DFT results

Calculations on C54-titanium disilicide with rev-vdW-DF2 yield a nearest-neighbour Si-Si distance of 2.533 Å, a minimum Si-Ti distance of 2.552 Å and a nearest-neighbour Ti-Ti distance of 3.205 Å.

Calculations on the reaction MoH2Cp2(g) + 2 SiH3CH3(g) → MoSi2(s) + 6 C2H2(g) + 6 H2(g) with r2SCAN+rVV10//rev-vdW-DF2 (remark: this method missed its lab check, putting depositions too far uphill) yield a ΔE_elec of reaction of 13.93 eV, a reaction free energy ΔG(T = 200 °C, p_i = 1 bar for each gas) of 6.90 eV, a reaction free energy ΔG(T = 300 °C, p_i = 1 bar for each gas) of 5.64 eV and a reaction free energy ΔG(T = 400 °C, p_i = 1 bar for each gas) of 4.37 eV.

Calculations on a surface Mo atom (bonded to 2 O and 10 Mo, and to Cl of the adsorbate; 1.1 Å below the adsorbate-free surface's top heavy atom; one of 2 alike) beside intact adsorbed TaCl5 on Mo(110), with half a layer of O in threefold hollows (2×1) (coverage 0.89 per nm²) with r2SCAN ΔSCF on r2SCAN+rVV10 geometries (remark: its lab check passed, but had no case like this; at best metastable, as a reacted form is lower) yield a Mo 3d5/2 binding energy (referenced to the Fermi level, calibrated to one measured line) of 228.31 eV, a Mo 3d5/2 BE shift from the substrate signal of 0.41 eV, a Mo 3d5/2 CLS in the initial-state approximation, relative to the substrate peak of 0.53 eV and a relaxation contribution to the Mo 3d5/2 chemical shift with respect to the substrate peak of -0.12 eV.

Calculations on the surface reaction CH3NHC_ads → CH2NHC_ads + H_ads on single-crystal Ir(111) with r2SCAN+rVV10//rev-vdW-DF2 (remark: the same calculation in rev-vdW-DF2 missed its lab check) yield an E_TS − E_IS, with the adsorbed reactant as initial state of 0.98 eV.

Calculations on the gas-phase reaction Ti(nPr)4 → TiH(nPr)3 + propene with ωB97M-V yield an absolute value of the TS imaginary frequency of 109 cm⁻¹, a C-H distance of the breaking bond at the TS of 2.032 Å, a Ti-C distance of the breaking bond at the TS of 2.422 Å and a forming Ti-H bond length in the transition state of 1.715 Å.

Calculations on CO-precovered Rh(111) (6.0 CO per nm²) with adsorbed CHOH (periodic surface cell of 1.01 square nanometres) with optB88-vdW//rev-vdW-DF2 (remark: the same calculation in rev-vdW-DF2 missed its lab check on clean surfaces) yield a formation energy E_f with respect to gaseous CH4, H2O and H2 of 1.01 eV and a ΔΔE_ads vs. clean surface (positive = weaker binding) of -0.20 eV.

With rev-vdW-DF2//r2SCAN+rVV10, we obtain for the reaction HfCl4 → HfCl3* + Cl* (dissociative adsorption) on bare hexagonal La2O3(0001) (1.20 nm² simulation cell) (remark: not checked against measurements) a binding energy before reaction (negative if bound) of -2.39 eV, an energy of reaction, from isolated reactants to product of -1.84 eV and a reaction energy for the lowest-energy site found, from separated reactants to product of -2.53 eV.

Calculations on Pb incorporated on the Hf sublattice in ferroelectric orthorhombic hafnium oxide (at the chemical-potential limit giving the lowest formation energy, Δμ(Pb) = -1.39 eV, Δμ(Hf) = -9.15 eV (elemental references)) with r2SCAN with HSE06 band edges (remark: not checked against measurements) yield a formation energy (charge 0, Fermi level at VBM) of 1.29 eV, a formation energy (charge -1, Fermi level at VBM) of 4.38 eV, a formation energy (charge -2, Fermi level at VBM) of 7.29 eV and an E_form (E_F at midgap) of 1.20 eV.